Calculated properties

Calculations on hexagonal yttrium iridium aluminum germanide (Y₃IrAl₃Ge₂) in P-62m with r2SCAN yield a density of 6.42 g/cm³, an energy above competing phases of -16 meV/atom, a cohesive energy of 5.21 eV/atom and a states at Fermi level of 0.24 per eV per atom. With r2SCAN, we obtain for alpha-Bi₂O₂(SeO₃) a calculated Kane energy of the transition across the least direct gap of 0.51 eV. With HSE06+D3, we obtain for orthorhombic TaSbO₄ in Pnna a magnetic moment of 0.00 μB per atom. Calculations on the (20-21) facet of hexagonal yttrium gold oxide (YAuO₂) in P6₃/mmc with r2SCAN (remark: may be polar) yield a surface energy of 1.04 J/m². With r2SCAN, we obtain for orthorhombic bismuth molybdenum oxide (BiMoO₄) in Pnna (remark: the magnetic order is undecided) a magnetic moment of 0.15 μB per atom. With HSE06, we obtain for monoclinic Cu₂CdSnTeS₃ in Cm a calculated least direct gap of 0.95 eV, a density of 5.13 g/cm³ and an energy above competing phases of 28 meV/atom. Calculations on rhombohedral indium chromium oxide (In₃CrO₆) in R-3 with r2SCAN+U (remark: the magnetic order is undecided) yield a largest atomic moment of 2.48 μB, a magnetisation of 0.00 T and a lead of parallel spins over the best other order of -2 meV per magnetic atom. With r2SCAN, we obtain for the diaspore-type scandium oxyhydroxide(1 0 0) surface a surface energy of 0.83 J/m². With r2SCAN, we obtain for rhombohedral lanthanum platinum aluminum germanide (La₂PtAl₆Ge₄) in R-3m a formation energy of -0.69 eV per atom. With HSE06, we obtain for rhombohedral calcium magnesium sulfide (CaMgS₂) in R-3m a formation energy of -1.93 eV per atom. With r2SCAN, we obtain for hexagonal holmium lead carbide (Ho₄PbC₃) in P6₃/mmc a volume of 19.4 Å³ per atom. With r2SCAN with independent particles and HSE06's gap, we obtain for monoclinic copper cadmium aluminum telluride (CuCdAlTe₃) in Cm a spread of the onset of absorption between polarisations of 0.30 eV, an electronic permittivity by independent particles of 7.82, a limiting solar efficiency of a film 500 nm thick of 25.9 % and an absorption coefficient at 589 nm of 3.60 per μm. With r2SCAN, of the electrons alone, at long wavelengths, we obtain for rhombohedral YSc(BO₃)₂ in R-3 a birefringence of 0.086 and a refractive index of 1.841. Calculations on triclinic vanadium oxide (V₇O₁₃) in P-1 with r2SCAN+U yield a magnetic moment of 0.45 μB per atom. With r2SCAN, we obtain for the (310) surface of Li2GeSe3 in Cmc21 a surface energy of 0.35 J/m². Calculations on rhombohedral strontium rhodium antimonide (Sr₂Rh₃Sb) in R-3m with r2SCAN yield a shear modulus of 43 GPa and a Young's modulus of 114 GPa. Calculations on hexagonal Ti₃Rh₂In₃ intermetallic in P-62m (spin-orbit: if heavy) with phonons alone in r2SCAN, at 300 K yield a phonon-limited resistivity at 300 K of 55.55 μΩ cm and a mean free path of electrons at 300 K in r2SCAN, with any correction for spin-orbit coupling of 5.7 nm. With HSE06, we obtain for tetragonal In₂GeS in I-42d a least vertical distance from the electrons' band to the next, near its edge, in HSE06, up to 5 eV of 1.66 eV. Calculations on orthorhombic Sc₁₂Ni₅Al intermetallic in Immm with r2SCAN yield a phonon-limited resistivity at 300 K of 192.7 μΩ cm. Calculations on the (3 1 0) facet of cubic ZrMo₇ intermetallic in Im-3m with r2SCAN yield a surface energy of 3.04 J/m². With r2SCAN+rVV10, we obtain for monoclinic calcium bismuth sulfide (CaBi₄S₇) in C2/m a magnetic moment of 0.00 μB per atom. Calculations on orthorhombic scandium gallium sulfide (Sc₄GaS₂) in Cmcm with r2SCAN yield a magnetic moment of 0.00 μB per atom. With r2SCAN, we obtain for orthorhombic tantalum tungsten boride (TaWB₂) in Amm2 a spin polarisation of the current, negative for the minority spin of 0.00 %, a lowest plasma frequency of any direction of 5.58 eV, a highest plasma frequency of any direction of 6.85 eV, a resistivity times mean free path of 9.3 10⁻¹⁶ Ω m², a resistivity times mean free path, along the best axis of 8.2 10⁻¹⁶ Ω m² and a resistivity times mean free path, along the worst axis of 12.3 10⁻¹⁶ Ω m². Calculations on monoclinic gadolinium yttrium oxide (Gd₅Y₃O₁₂) in C2 with HSE06, on the structure from r2SCAN yield an electronic permittivity of 3.67. Calculations on tetragonal calcium germanide (Ca₅Ge₃) in I4/mcm with Meep, on r2SCAN yield a wire-grid extinction ratio at 193 nm of 12.4 dB and a wire-grid transmittance at 193 nm of 25 %. With r2SCAN+U, we obtain for monoclinic lanthanum bismuth chromium oxide (LaBiCrO₆) in Cc a formation energy of -2.16 eV per atom. Calculations on the tetragonal Ca₇Sb₃O₂(1 0 1) surface in I4/mmm with r2SCAN+rVV10 yield a surface energy of 0.71 J/m². With r2SCAN, we obtain for LaAu4In in F-43m a density of 13.57 g/cm³, a cohesive energy of 3.86 eV/atom and a states at Fermi level of 0.142 per eV per atom. Calculations on tetragonal Zr₃GeO₈ in I-42m with r2SCANh yield an electronic permittivity of 4.55, a lowest optical vibration at Γ of 134 cm⁻¹ and a highest vibration at Γ, with the longitudinal shift of 814 cm⁻¹. With Ziman's formula (on r2SCAN's electron-phonon coupling, with PBEsol's spin-orbit correction), we obtain for orthorhombic tungsten boride (W₃B) in Cmcm a rise of the phonon-limited resistivity with temperature at 300 K of 0.368 % per K. With r2SCAN, we obtain for the (1 1 1) facet of cubic cadmium pyrotantalate (Cd₂Ta₂O₇) in Fd-3m a surface energy of 1.42 J/m². With a photodiode's simulation (drift-diffusion, with HSE06's gap and AMSET on r2SCAN's bands), we obtain for monoclinic Sb₂AsS₂ in C2/m a photodiode bandwidth of 11.89 GHz, a bandwidth-efficiency product of 11.89 GHz and a saturation current density of 3394.7 A/cm².